Calculated properties

* uncovered TiN(100) compared with amorphous SiO2 having an OH density of 4.1 nm⁻², initial uptake of tricarbonyl(trimethylenemethane)ruthenium after the inhibitor butylamine (100 Pa; a layer with a one-molecule gap in each cell wherever it stays), precursor at 10 Pa: transition-state theory on r2SCAN+rVV10 (no better than guessing on published processes) (remark: this method missed its lab check on sticking probabilities; first steps on ideal surfaces, not a film's selectivity; one patch of a glass that a learned potential made; the limits are for a further step that takes 1 s or no time; the reference surface relaxed to a lower form; the slab has a lower form; this approach missed its lab check on selectivity; uptake on TiN(100) is rough) lower limit of log10 of the uptake rate on TiN(100) over that on SiO2 (250 °C) -15.3, lower limit of log10 of the uptake rate on TiN(100) over that on SiO2 (350 °C) -13.0, upper limit of log10 of the uptake rate on TiN(100) over that on SiO2 (250 °C) -13.8, upper limit of log10 of the uptake rate on TiN(100) over that on SiO2 (350 °C) -9.7